When O_N in alpha-silicon nitride (6c site, 3-fold coordinated by silicon, average site–Si distance 1.73 Å) is calculated with r²SCAN, the distance between O and its nearest neighbor Si in the -1 charge state is 1.65 Å and the O displacement from the ideal lattice site, charge state -1 is 0.20 Å.